First-principles data

[DFT-HSE06] corundum (Al2O3), Ga dopant on an Al site complexed with a Zn dopant on an Al site (remark: some electrons of Ga_Al–Zn_Al(-3) may be the host's own; shallow levels aren't counted): most negative stable charge state = -3 e